orthorhombic Ag3SeF8(001) slab in #21, top layer half a plane of Ag, then 2 F and, on the other side, top layer half a plane of Ag, then AgF2 | r2SCAN meta-GGA | mean tensile surface stress averaged over in-plane directions: 0.3 N/m